{"formula": "gas-phase ligand-exchange reaction WCl₅ + GeH₄ → WHCl₄ + GeH₃Cl", "xc": "PBE0-D3(BJ)//ωB97X-D3(BJ)", "remark": "not checked against measurements; strong spin-orbit coupling is left out", "activation enthalpy at 298 K relative to the separated reactants on the doublet surface [kJ/mol]": 64.0}
{"formula": "borosilicate glass with four B to 15 Si (modelled as Si30B8O72)", "case": "reaction Si-O + HCl → Si-Cl + H-O of one molecule with one Si-O bond, at one 1.62 Å bond picked for a low transition state, with the attacked Si bonded to 4 O, and the leaving O to 1 B and 1 Si at an angle of 136° to the bond", "xc": "r²SCAN+rVV10", "remark": "this method missed its lab check on reaction energies; the glass is a bond-switching model", "Gibbs energy of reaction Δ_rG (25 °C, all partial pressures 1 bar) [eV]": 0.63, "Gibbs energy of reaction Δ_rG (400 °C, all partial pressures 1 bar) [eV]": 1.21, "Gibbs energy of reaction Δ_rG (900 °C, all partial pressures 1 bar) [eV]": 1.94}
{"formula": "β-Si3N4(10-10) with 4.5 NH2 and 4.5 NH per nm²", "case": "band of the symmetric C-H stretch of CH3 bonded to N (the higher in wavenumber of 2 such; 3 modes per cell) at the reacting site after the step N-H* + Hf(NMe2)4 → N-Hf(NMe2)3* + HNMe2, 1.3 nm² cell", "xc": "rev-vdW-DF2", "remark": "not checked against measurements; the product may have lower forms", "per-cell infrared absorption intensity for light polarized normal to the surface [km/mol]": 140}
{"formula": "Int-1 on the aqueous F⁻ pathway breaking the Si-N bond of the cluster Si(NH₂)₃-NH₂ (model of silicon nitride)", "case": "2 further explicit waters, etchant at 1 mol/L, associative path; at this point: adduct", "xc": "B3LYP-D4/C-PCM", "distance between the central Si and the leaving N [Å]": 1.756, "interatomic distance between Si and F in the new bond [Å]": 1.802, "angle subtended at the central atom by the added group and the leaving group [°]": 88}
{"formula": "B grain boundary diffusion along the Σ9 (114)[1-10] symmetric tilt boundary in fcc Rh", "xc": "DFT (PBEsol)", "remark": "the same calculation in r2SCAN missed its lab check", "segregation energy relative to the most stable site in bulk Rh (negative = favourable) [eV]": -0.64}
{"formula": "amorphous indium-zinc oxide (1:2 In:Zn)", "case": "O atom (bonded to 3 In and 1 Zn at 1.99 to 2.40 Å), defect-free, quenched sample 5", "xc": "r²SCAN with semicore states", "remark": "such values missed their lab check; a learned potential made the glass", "¹⁷O quadrupolar coupling constant C_Q [MHz]": -1.91}
{"formula": "electron-impact ion-pair formation SbCl₃(THF) → SbCl₂(THF)⁺ + Cl⁻ in the gas phase", "case": "thf: tetrahydrofuran", "xc": "r²SCAN-D4//ωB97X-D3(BJ)", "remark": "not checked against measurements", "0 K thermochemical threshold energy [eV]": 6.28}
{"formula": "(110) CuCl", "case": "ligand transfer Cl* + HI → I* + HCl, which hands I to a top Cu atom (originally bonded to 3 Cl), 1.60 nm² cell", "xc": "transition-state theory on ωB97M-V//r²SCAN+rVV10", "remark": "r2SCAN+rVV10 missed its lab check on barriers; a lower path may exist; the whole slab distorted, so it may not be the real surface", "log10 of the reaction rate per free site (s⁻¹) from the gas at 1 Torr and 150 °C": 0.3, "log10 of the reaction rate per free site (s⁻¹) from the gas at 1 Torr and 250 °C": 0.6, "log10 of the reaction rate per free site (s⁻¹) from the gas at 1 Torr and 350 °C": 0.7, "log10 of the kinetic constant in s⁻¹ for the adsorbed molecule passing over the barrier at 150 °C": 6.7, "log10 of the kinetic constant in s⁻¹ for the adsorbed molecule passing over the barrier at 250 °C": 7.7, "log10 of the kinetic constant in s⁻¹ for the adsorbed molecule passing over the barrier at 350 °C": 8.3}
{"formula": "sapphire (alumina)", "case": "calcium dopant on an aluminum site, charge 0, spin 1/2, about C1 symmetry, nucleus: O with 4 Al at 1.84 to 1.98 Å, 4.92 Å from the atom with the most spin", "xc": "PBEsol on HSE06 geometries", "isotropic hyperfine interaction with the oxygen-17 nucleus [MHz]": -1.95, "¹⁷O dipolar hyperfine coupling T (A∥ = a_iso + 2T) [MHz]": -4.94, "¹⁷O NQCC [MHz]": 1.92, "Voronoi atomic spin population ρ [electrons]": 0.030}
{"formula": "TiN(111) with NH adsorbed at 100% of the lattice positions that the next N atoms would occupy", "case": "surface Ti atom (bonded to 3 N, and to 2 F of the adsorbate; 1.0 Å above the adsorbate-free surface's top heavy atom) beside reacted ClF3 (split into ClF2 (on Ti) and F (on Ti)), coverage 1.08 per nm²", "xc": "r²SCAN ΔSCF on r²SCAN+rVV10 geometries", "remark": "its lab check passed, but had no case like this; an idealized termination; its calibration, in a metal, may not carry over; other products may be lower", "binding energy of the Ti 2p3/2 photoemission line (zero at the Fermi level, calibrated using one measured line) [eV]": 456.17}
{"formula": "first transition structure for scission of the Sn-O bond of Sn(OH)₃-OSn(OH)₃, a molecular model of SnO₂, by the F⁻ ion in water", "case": "3 further explicit waters, etchant at 1 mol/L, a path on which the metal first binds the new group; at this point: Sn-F forms and H transfer", "xc": "B3LYP-D4/C-PCM", "distance between the central Sn and the leaving O [Å]": 2.141, "magnitude of the imaginary vibrational frequency [cm-1]": 54, "Sn···F distance for the bond being formed [Å]": 3.168, "bond angle between the attacking and departing groups [°]": 89}
{"formula": "Si₀.₅Ge₀.₅(100) with OH at each dimer's Si site and H at its Ge site, arranged on alternate sides of the dimer row", "case": "band of the Si-O stretch of OH bonded to Si (mixed with the bend of OH bonded to Si; motion of the slab's own bonds; the higher in wavenumber of 2 such; 3 modes per cell) at the reacting site before the step O-H* + HfCl4 → O-HfCl3* + HCl, 1.2 nm² cell", "xc": "rev-vdW-DF2", "remark": "one random arrangement of the alloy", "ω_harm (intensity-weighted mean) [cm-1]": 856}